Calculated properties

r2SCAN predicts that antiperovskite Ca3PbO [Pm-3m] has an elongation of the equilibrium crystal habit of 1, a flatness of the Wulff construction of 1, a fraction of the Wulff shape covered by the predominant {hkl} family of 58 %, an average surface energy of the equilibrium crystal shape of 0.936 J/m^2, a formation energy of a 5 nm nanoparticle of -1.600 eV/atom and a Wulff crystal sphericity of 0.97.
r2SCAN+rVV10 gives Cd1 Hg1 Se1 Te1 [I212121, orthorhombic] a calculated density of 6.83 g cm⁻³, an E_compound − E_competing phases of 46 meV per atom and an atomization energy per atom of 2.20 eV/atom.
the study of a defect (r2SCAN+rVV10, against HSE06's band edges) gives substitutional vanadium on the Ga site in CuAu-type In0.5Ga0.5As a defect formation energy at mid-gap under the most favorable growth conditions of 1.10 eV.
r2SCAN+D4 predicts that B15 Sb1 Se16 [Cm, monoclinic] has a calculated density of 4.67 g cm⁻³ and an E_compound − E_competing phases of 147 meV per atom.
r2SCAN, against HSE06's band edges gives the Zn interstitial in ordered Zr0.5Ti0.5O2 [P21212, orthorhombic] a trap depth of the deepest defect level, relative to the nearest band edge of 0.58 eV.
r2SCANh predicts that NaAg7Hf4(PO4)8 [P1] has a calculated fundamental gap including spin–orbit effects of 3.67 eV, a calculated density of 5.07 g cm⁻³ and an E_compound − E_competing phases of 42 meV per atom.
r2SCAN+rVV10 gives the (0 1 1) surface of P4 S13 V2 [P-1, triclinic] a surface energy γ of 0.26 J/m^2.
r2SCAN+D4 predicts that Sb2 Se2 Te1 [R-3m, rhombohedral] (orbitals: Sb Se Te) has an exfoliation energy (E_exf) of 16.8 meV/Å^2, a monolayer VBM Sb(s) fraction of 17 %, a Sb p contribution to the monolayer valence band maximum of 1 %, a monolayer VBM Se(s) fraction of 0.00 %, a Se p contribution to the monolayer valence band maximum of 56 % and a monolayer VBM Te(s) fraction of 0.00 %.
r2SCAN gives Al1 Ga1 S4 Sr1 [P4/nbm, tetragonal] a bulk elastic modulus of 39 GPa.
r2SCANh gives K1 Te2 Y1 [R-3m, rhombohedral] a formation energy from the elements of -1.72 eV/atom.
r2SCAN+rVV10 predicts that Ge1 Sc5 Te4 [R-3m, rhombohedral] has a calculated density of 5.48 g cm⁻³, an E_compound − E_competing phases of 0 meV per atom, an atomization energy per atom of 4.83 eV/atom and a DOS(E_F) of 0.48 per eV per atom.
r2SCAN gives ThRu2B2 [Fddd] a bulk elastic modulus of 202 GPa.